DFT results

At the optB88-vdW//rev-vdW-DF2 level, O loss from MoO(N(CH3)2)* on the Mo(321) facet giving Mo(N(CH3)2)* + O* (remark: the same calculation in rev-vdW-DF2 missed its lab check) shows an activation barrier from the adsorbed reactant of 0.57 eV.
At the CCSD(T)//ωB97X-D3(BJ) level, the gas-phase dissociation Ga(OMe)2 → Ga(OMe) + OCH3 (remark: not checked against measurements) shows a bond dissociation energy at 0 K of 1.56 eV.
According to transition-state theory on r2SCAN+rVV10, (dimethylamino)dimethyl(3,3,3-trifluoropropyl)silane adsorbed on amorphous SiO2 surface with an OH density of 4.1 nm⁻² (1.45 nm² cell) (remark: not checked against measurements; one patch of a glass that a learned potential made; the slab has a lower form) has a Arrhenius activation energy of molecular desorption (250 °C) of 1.08 eV, a log10 of the prefactor of molecular desorption in s⁻¹ (250 °C) of 19.5, a log10 of the rate constant of molecular desorption in s⁻¹ (150 °C) of 6.6, a log10 of the rate constant of molecular desorption in s⁻¹ (250 °C) of 9.1, a log10 of the rate constant of molecular desorption in s⁻¹ (350 °C) of 10.8 and a log10 of the rate constant of molecular desorption in s⁻¹ (450 °C) of 11.9.
According to PBEsol + Boltzmann transport, Ni2ZrSi2 [No. 139] (remark: the same calculation in r2SCAN missed its lab check) has a phonon-limited resistivity at 673 K (along a) of 37.4 μΩ cm, a phonon-limited resistivity at 673 K (along c) of 21.0 μΩ cm and a phonon-limited resistivity at 673 K (averaged over directions) of 29.7 μΩ cm.
According to PBEsol ΔSCF on r2SCAN+rVV10 geometries, a surface O atom (bonded to 2 Ga, and to Zn of the adsorbate; 0.3 Å below the adsorbate-free surface's top heavy atom) beside intact adsorbed ZnMe2 on bare amorphous InGaZnO4 (coverage 0.86 per nm²) (remark: its lab check passed, but had no case like this; one small patch, and a learned potential made the glass; at best metastable, as a reacted form is lower) has a core-level O 1s binding energy (from the vacuum level of the adsorbate-free surface, calibrated to one measured line) of 536.60 eV and a core-level O 1s binding-energy shift (relative to the substrate's own line) of 0.51 eV.
According to PBEsol, the band of the Mo-Cl stretch of Cl bonded to Mo (mixed with the skeletal bend at Mo bonded to Cl, two O and Si; one mode per cell) at the reacting site after the step Si-H* + MoO2Cl2 → Si-MoO2Cl* + HCl on H-terminated Si(100)-(2×1) (one H per dimer atom) (1.2 nm² cell) (remark: the product may have lower forms) has a mean length of the stretching bonds of 2.252 Å.
According to LAK with a full core hole on r2SCAN geometries, an O atom (neighbours Zn at 1.98 Å (which has 5 O), Ga at 2.01 Å (5 O), In at 2.18 Å (5 O), In at 2.25 Å (5 O); 2.79 Å from the defect) at an O vacancy (charge +2; the missing O was bonded to 3 In; nearest metals In at 2.3 Å, In at 2.5 Å, In at 2.7 Å, Ga at 3.3 Å and Ga at 3.9 Å) in amorphous mixed oxide of indium, gallium and zinc in the atomic proportions 1:2:1 (1 eV broadening, energy scale calibrated to ZnO's measured peak) (remark: such values missed their lab check; a learned potential made the glass) has an onset of the O K-edge absorption (where the cross-section reaches 0.25 Mb) of 531.65 eV, a centroid of the O K-edge absorption (over 528 to 548 eV) of 538.51 eV, a peak energy of the O K-edge absorption (1st of 5 peaks) of 532.9 eV, a peak energy of the O K-edge absorption (2nd of 5 peaks) of 535.5 eV, a peak energy of the O K-edge absorption (3rd of 5 peaks) of 538.1 eV and a peak energy of the O K-edge absorption (4th of 5 peaks) of 540.2 eV.
According to PBE0-D3(BJ)/SMD//B3LYP-D4, the aqueous cleavage of the Si-O bond of Si(OH)2(O⁻)-OSiH3 (a cluster model of SiO2 in an alkali) by acid hydrolysis with H3O⁺ (3 further explicit waters, etchant at 1 mol/L, associative path) (remark: this method missed its lab check; in ωB97M-V/SMD it lies below a neighboring minimum, so is no barrier from that side) has a Gibbs energy of the second transition state relative to the separated reactants (2 H transfers, 25 °C) of -1.5 kJ/mol and a Gibbs energy of the third transition state relative to the separated reactants (Si-O breaks and H transfer, 25 °C) of 0.4 kJ/mol.